First-principles data

The (F(O) + Al(Hf)) complex in ordered Hf₀.₅Zr₀.₅O₂ [Pc, #7] (an ordered alloy, in its lowest form at each charge) was studied in HSE06 hybrid DFT (remark: the supercell may bias an open shell's anisotropy; not checked against measurements), where its defect level E(-1/-2) − E_v, hydrostatic strain with ΔV/V₀ = -1.5% equals 5.512 eV, its defect level E(-1/-2) − E_v, hydrostatic strain with ΔV/V₀ = +1.5% equals 5.419 eV, its thermodynamic transition level ε(-1/-2) relative to the valence band maximum under +2% biaxial strain in the (001) plane equals 5.475 eV, its ε(-1/-2) − E_VBM under [100] uniaxial stress at -1% strain equals 5.440 eV and its ε(-1/-2) − E_VBM under [100] uniaxial stress at +1% strain equals 5.486 eV.
Interstitial Hf in monoclinic HfO2 [P21/c] (in its lowest form at each charge) was studied in HSE06 hybrid DFT (remark: the supercell may bias an open shell's anisotropy; not checked against measurements), where its defect level E(+3/+2) − E_v, hydrostatic strain with ΔV/V₀ = -1.5% equals 3.902 eV, its defect level E(+3/+2) − E_v, hydrostatic strain with ΔV/V₀ = +1.5% equals 4.034 eV, its thermodynamic transition level ε(+3/+2) relative to the valence band maximum under -2% biaxial strain in the (001) plane equals 3.915 eV, its ε(+3/+2) − E_VBM under [100] uniaxial stress at -1% strain equals 3.936 eV and its ε(+3/+2) − E_VBM under [100] uniaxial stress at +1% strain equals 3.979 eV.
Within HSE06 hybrid DFT, the (Fᵢ + As(Si)) complex in diamond cubic Si (in its lowest form at each charge) (remark: the pair may not be bound) is found to have a defect level E(+2/0) − E_v, hydrostatic strain with ΔV/V₀ = -1.5% of 0.231 eV, a defect level E(+2/0) − E_v, hydrostatic strain with ΔV/V₀ = +1.5% of 0.289 eV, a defect level (+2/0) above E_v with -2% biaxial strain in the (001) plane, in the energetically preferred orientation of 0.120 eV, a defect level (+2/0) above E_v with +2% biaxial strain in the (001) plane, in the energetically preferred orientation of 0.145 eV, a CTL (+2/0) from the valence band edge at -1% strain, [110] uniaxial loading, most favourable orientation of 0.196 eV and a CTL (+2/0) from the valence band edge at +1% strain, [110] uniaxial loading, most favourable orientation of 0.254 eV.
Within HSE06 hybrid DFT, the (Oᵢ + Cᵢ) complex in 4H-SiC (in its lowest form at each charge) (remark: not checked against measurements) is found to have a defect level E(+1/0) − E_v, hydrostatic strain with ΔV/V₀ = -1.5% of 1.945 eV, a defect level E(+1/0) − E_v, hydrostatic strain with ΔV/V₀ = +1.5% of 1.969 eV, a thermodynamic transition level ε(+1/0) relative to the valence band maximum under -2% biaxial strain in the (001) plane of 1.941 eV, a thermodynamic transition level ε(+1/0) relative to the valence band maximum under +2% biaxial strain in the (001) plane of 1.777 eV, a CTL (+1/0) from the valence band edge at -1% strain, [100] uniaxial loading, most favourable orientation of 1.902 eV and a CTL (+1/0) from the valence band edge at +1% strain, [100] uniaxial loading, most favourable orientation of 1.902 eV.
Within HSE06 hybrid DFT, the (P(Si) + O(N)) complex in beta-Si₃N₄ [P6₃/m, #176] (in its lowest form at each charge) (remark: the pair may not be bound; not checked against measurements) is found to have a defect level E(+2/0) − E_v, hydrostatic strain with ΔV/V₀ = -1.5% of 1.842 eV, a defect level E(+2/0) − E_v, hydrostatic strain with ΔV/V₀ = +1.5% of 1.770 eV, a thermodynamic transition level ε(+2/0) relative to the valence band maximum under -2% biaxial strain in the (001) plane of 1.950 eV, a thermodynamic transition level ε(+2/0) relative to the valence band maximum under +2% biaxial strain in the (001) plane of 1.635 eV, a CTL (+2/0) from the valence band edge at -1% strain, [100] uniaxial loading, most favourable orientation of 1.810 eV and a CTL (+2/0) from the valence band edge at +1% strain, [100] uniaxial loading, most favourable orientation of 1.770 eV.